HSE06 gives Si on La's site next to a vacancy of La in hexagonal La2O3 (P-3m1) (charge -1, spin 1/2, about C1 symmetry, nucleus: La with 7 O at 2.37 to 3.04 Å, 3.04 Å from the atom with the most spin) (remark: this charge is never the stable one; the isotropic part lacks core polarization) a smallest-magnitude principal value of the HFC tensor A(¹³⁹La) of -2.19 MHz, a middle eigenvalue of the ¹³⁹La hyperfine interaction tensor (ordered by absolute value) of -2.30 MHz and a ¹³⁹La A-tensor principal component (largest in magnitude) of 2.67 MHz.